Computed values

With DFT (LDA), we obtain for a 2D sheet of Cl6 Ni1 Ti1 in R3 (1 monolayer) (remark: doubtful) a CBM effective mass of 3.20 mₑ.

Calculations on rutile-type chromium dioxide with DFT (LDA) yield a density of states N(E) averaged over approximately EF ± 0.4 eV of 0.403 states/eV per atom, a spin polarization near EF of 76.07 % and a highest spin moment of any atom of 1.815 μ_B.

Calculations on neutral interstitial H (H_{i}) in rock-salt lead selenide (32-atom supercell) with DFT-PBE yield a maximum displacement of a host atom from its unrelaxed position of 0.272 angstrom.

With DFT-PBE, we obtain for Nb1 O10 Ta2 V1 in Pm a crystal density of 4.634 g/cc, an average nearest-neighbour interatomic distance of 1.826 angstrom, a cell parameter a of 5.657 angstrom, a unit cell dimension b of 3.538 angstrom, a c-axis length of 11.92 angstrom and a conventional-cell β of 91.17 degrees.